First-principles data

Compound  Method  Remark  Density [g/cc]
amorphous Si51Ti25La18Zr6 oxide  r2SCAN+rVV10  a learned potential made the glass  3.69